DFT results

Crystal & System & Functional & Remark & Result \\
\hline
amorphous In₂O₃ & O atom (bonded to 4 In; 2.86 Å from the defect) at interstitial H (charge -1; as a hydroxyl; nearest metals In at 2.4 Å, In at 2.5 Å, In at 2.6 Å, In at 2.8 Å and In at 3.1 Å) & r2SCAN meta-GGA & such values missed their lab check; a learned potential made the glass; the structure isn't a minimum in HSE06; metals trap two of the electrons, and in HSE06 such forms are almost never as stable as charge +1; includes a lasting rearrangement of the glass & quadrupole coupling C_Q of ¹⁷O 1.92 MHz; field-gradient asymmetry η 0.55 \\
bare TiN(100) & (2,4-dimethylpentadienyl)(ethylcyclopentadienyl)ruthenium adsorbed on a full inhibitor layer of acetylacetone (enol) (bound by Hacac → C5H7O2* + ½ H2; 3.4 per nm²), 1.78 nm² cell & transition-state theory on optB88-vdW//r2SCAN+rVV10 & not checked against measurements; its electronic state is in doubt; with estimated vibrations & log10 of the rate constant of molecular desorption in s⁻¹ (150 °C) 11.2; log10 of the rate constant of molecular desorption in s⁻¹ (250 °C) 12.7 \\